Q: What does r2SCAN with HSE06 band edges give for an O monovacancy (VO) in Pt3CaO6 (space group Cmmm) (site 8p at 0.21 0.37 0) (remark: further charges may be stable)?
A: The number of unpaired electrons in the 0 charge state is 0.00 and the number of unpaired electrons in the -1 charge state is 1.